Within r²SCAN, In substituting for Ti in Ti4O5 (I4/m) (1 in 16) is found to have a lattice parameter a of 6.686 Å, a length of lattice vector c of 4.134 Å, an average distance from the dopant site to its 6 nearest neighbors of 2.130 Å and an atomic volume change ΔΩ/Ω$_0$ of 2.531 %. Within v2-sregTM, a neutral Cu vacancy (next to 4 Ag, 6 Cu and 2 Ti) in Ti3AgCu4 (Pmm2) (32-atom cell) is found to have a density of electronic states g(E) within roughly 0.4 eV on either side of the Fermi level of 0.841 states/eV per atom. Within vdW-DF, Sn$_2$Cd$_2$MgSe$_5$ (No. 8) is found to have a density of electronic states g(E) within roughly 0.4 eV on either side of the Fermi level of 0.054 states/eV per atom. The (110) face of InCoRhSc (No. 216) (8.8 Å thick film) was studied in r²SCAN, where its mean NN distance equals 2.601 Å, its z$_{max}$ − z$_{min}$ of the slab's atomic positions equals 7.151 Å and its smallest interatomic separation equals 2.501 Å.